DFT results

| Formula | Symmetry | System | Functional | Result |
|---|---|---|---|---|
| BaRh2As | R-3m, #166 | fixed BaRh2Sb cell | MACE-MPA-0 (machine-learned potential) | lowest zone-center optical phonon frequency (negative if imaginary) 42.77 cm-1 |
| TiMoGe2Si2 | Amm2, #38 | [001] axis strained uniaxially by -1% | PBEsol | lowest zone-center optical phonon frequency (negative if imaginary) 134.9 cm-1 |
| TiWPtAl3 | Amm2, #38 | - | HISS | lowest zone-center optical phonon frequency (negative if imaginary) 117.7 cm-1 |
| ordered AlAs0.5Sb0.5 | Pmn2_1, #31 | - | PBEsol | lowest zone-center optical phonon frequency (negative if imaginary) 57.92 cm-1 |
| TaPtGe | P2_1/m, #11 | - | PBEsol | lowest zone-center optical phonon frequency (negative if imaginary) 66.39 cm-1 |
| YFe2SiP | I4mm, #107 | - | HSE06 | lowest zone-center optical phonon frequency (negative if imaginary) 182.1 cm-1 |
| GaAl3N2Bi2 | Cmm2 | on the lattice of GaAl3N2Sb2 | HSE06 | lowest zone-center optical phonon frequency (negative if imaginary) -101.3 cm-1 |
| ScGaAl2N4 | Cmmm, #65 | at 4 GPa | PBEsol | lowest zone-center optical phonon frequency (negative if imaginary) 184.1 cm-1; directionally averaged lattice thermal conductivity κL at room temperature 17.58 W/m-K; isotopically pure lattice thermal conductivity κ_pure at room temperature, averaged over x, y and z 17.69 W/m-K |
| CaInO2Cl | C2/m, #12 | - | r2SCAN | lowest zone-center optical phonon frequency (negative if imaginary) 80.77 cm-1 |
| Al4SiC4 | P6_3mc, #186 | [1-100] axis strained uniaxially by +3% | PET-OMat-S+D3(BJ) (machine-learned potential) | lowest zone-center optical phonon frequency (negative if imaginary) 80.47 cm-1 |
| ordered SnS0.8Te0.2 | R-3m, #166 | fixed Pb5S4Te cell | r2SCAN | lowest zone-center optical phonon frequency (negative if imaginary) -116.7 cm-1 |
| CdPb2S3 | Immm | +0.8% biaxial strain in the (001) plane | r2SCAN | lowest zone-center optical phonon frequency (negative if imaginary) -54.19 cm-1; average ε∞ 11.46; isotropically averaged refractive index n(λ → ∞) 3.385 |